DFT results

Within r2SCAN+rVV10, initially bare α-quartz SiO2(0001), closed by siloxane bridges, after replacing 7.0 O per nm² by 2 F each (1.44 nm² cell) (remark: a rebuilt layer, which a real surface needn't reach; from a provisional projection) is found to have an average F–Si ICOHP of added F bonded to 1 Si of -9.20 eV and a mean F-Si bond order (ICOBI) for added F bonded to 1 Si of 0.69.
Within r2SCAN+rVV10, initially bare β-Si3N4(10-10), after replacing 2.3 N per nm² by 3 F each (1.32 nm² cell) (remark: a rebuilt layer, which a real surface needn't reach; from a provisional projection) is found to have an average F–Si ICOHP of added F bonded to 1 Si of -9.07 eV and a mean F-Si bond order (ICOBI) for added F bonded to 1 Si of 0.68.